{"compound": "amorphous SiO2 with 4.1 OH per nm²", "system": "Cl atom (in a molecule with no bond to the surface; bonded to Si; accepting an H bond from O; one of 3 alike) of intact adsorbed Si(nPr)Cl3, coverage 0.69 per nm²", "method": "r²SCAN+rVV10", "remark": "one small patch, and a learned potential made the glass; the surface is metastable, as it has a lower form", "Cl-Si bond distance [angstrom]": 2.06, "r(H···A) as hydrogen-bond acceptor from O–H [angstrom]": 2.37, "height h above the top non-H atom of the adsorbate-free slab [angstrom]": 1.3}
{"compound": "AlCl3 adsorbed on the hydroxylated (110) surface of rutile SnO2 carrying 4.7 terminal and 4.7 bridging OH per nm²", "system": "adsorbed without dissociation, 0.78/nm²", "method": "r²SCAN+rVV10", "remark": "not checked against measurements; depends on the slab's thickness; a bond of the surface opens", "adsorption energy relative to ½ Al2Cl6 [eV]": -1.55}
{"compound": "formation of CH3* and I* from CH3I* on the Mo/N-terminated β-Mo2N(001) slab", "method": "harmonic transition-state theory on optB88-vdW//rev-vdW-DF2", "remark": "the same calculation in rev-vdW-DF2 missed its lab check on barriers", "log10 kf(200 °C) in s⁻¹": 10.9, "log10 kf(300 °C) in s⁻¹": 11.3, "log10 kf(400 °C) in s⁻¹": 11.6, "log10 of the reverse rate constant in s⁻¹ at 300 °C, per site at unit coverages": -5.7, "log10 of the reactive uptake coefficient per gas-surface collision at T = 300 °C": 0.0}
{"compound": "Si2Cl6 adsorbed on fluorinated monoclinic HfO2(001), with 7.6 bridging F per nm²", "system": "coverage 0.95 per nm², intact", "method": "HSE06-D3//r²SCAN+rVV10", "remark": "not checked against measurements; partly dissociated, with a bond stretched by over 18%; one of several forms of this termination; the surface is metastable, as it has a lower form", "E_slab+ads − E_slab − E_ads,free [eV]": -2.26}